Computed values

Q: What does DFT-r2SCAN give for an additional H atom in a-W2C (single cell, highest saddle point on the lowest-barrier percolation path, W neighbors at 1.75, 1.84 and 2.12 Å) (remark: a learned potential made the glass)?
A: The ν_imag of H, frozen host, lowest of three modes is 780 cm-1, the second-highest of the three vibrational frequencies of H in the frozen host is 1209 cm-1 and the hydrogen vibrational wavenumber in the fixed host (highest of three modes) is 1866 cm-1.